Compound; Symmetry; System; Method; Result
Al2B2N3As; R3m; -; PBEsol; density of states within about 0.2 eV of the Fermi level 0.084 states/eV per atom
Ca3YPt4; I4/mmm; -0.75% uniaxial strain along [001]; r2SCAN; mean transverse strain 0.250 %
Mn3CuAl4; Pmmm; biaxial ε_∥ = +1.2%, (001) plane; MS-B86bl; net moment 0.88 μB/atom
LaPt2GeSb; P4/nmm; -; PBEsol+SOC; density of states within about 0.2 eV of the Fermi level 0.382 states/eV per atom
ordered K0.2Na0.8I; Immm; -; PBEsol; "transverse speed of sound in a polycrystal 1.502 km/s; elastic Debye temperature 152.4 K"
HfTi2VO8; C222; -; PBEsol; net moment 0.08 μB/atom
Pt2In3; P-3m1; -; r2SCAN; "density of states within about 0.2 eV of the Fermi level 0.224 states/eV per atom; shear modulus (Hill average) 46.17 GPa; Young's modulus (Hill average) 123.6 GPa; elastic constant C11 181.0 GPa; elastic constant C12 104.9 GPa; elastic constant C13 90.23 GPa"
SrGaTaO5; C2/c; -; DD-RSH-CAM; computed smallest direct gap 6.614 eV